| formula | symmetry | case | functional | remark | defect formation energy [eV] |
|---|---|---|---|---|---|
| LaOs2B2 | Fddd | neutral La-on-Os antisite, 30-atom cell, from the pure elements | MACE-MPA-0 (machine-learned potential) | - | 1.9 |
| Sn$_{4}$Ge$_{3}$ | P1 | neutral missing Ge atom (v$_\text{Ge}$) (site 5 of 6), 28-atom supercell, Ge-rich conditions | rev-vdW-DF2 | - | 1.0 |
| FrCu3S2 | P-3m1 | neutral Fr vacancy, 36-atom cell, from the pure elements | r²SCAN | - | 3.3 |
| Mg$_{2}$Y$_{3}$Sc | P4/mmm | neutral Y on the Sc site (Y$_\text{Sc}$), 54 atoms per supercell, pure elements as reference | SevenNet-0 (machine-learned potential) | - | 0.0 |
| Cd2Zn6S5Se3 | P3m1 | neutral S vacancy (site 5 of 5), 48-atom cell, from the pure elements | PBEsol | - | 3.7 |
| WMo$_{3}$S$_{4}$Te$_{4}$ | Cm | neutral missing Te atom (v$_\text{Te}$) (site 1 of 4), 24 atoms per supercell, pure elements as reference | r2SCAN+rVV10 | - | 2.3 |
| BaPtZn$_{4}$ | Pmma | neutral missing Zn atom (v$_\text{Zn}$) (site 2 of 3), 24 atoms per supercell, pure elements as reference | r²SCAN | - | 0.5 |
| Y$_{10}$Ga$_{3}$As$_{3}$ | P-62m | neutral Ga on the Y site (Ga$_\text{Y}$) (8-fold site), 32 atoms per supercell, pure elements as reference | r2SCAN+D3(BJ) | - | 0.9 |
| TiNbMo6 | Amm2 | neutral Ti-on-Nb antisite, 32-atom cell, from the pure elements | LDA | doubtful: it includes the strain energy of another functional's geometry | -0.1 |
| Ga4PAs3 | P-4m2 | neutral P vacancy, 32-atom cell, from the pure elements | LDA | doubtful: it includes the strain energy of another functional's geometry | 3.3 |
| Ti$_{2}$Ru$_{2}$NiAl | P3m1 | neutral missing Ru atom (v$_\text{Ru}$) (next to 3 Al, 3 Ni, 3 Ru and 5 Ti), 36 atoms per supercell, pure elements as reference | r²SCAN | - | 1.6 |
| Al2GaInN4 | C2/m, No. 12 | neutral N vacancy (next to 3 Al, 2 Ga and 1 In), vs. pure elements, 32 atoms/cell | r2SCAN+rVV10+SOC | - | 4.0 |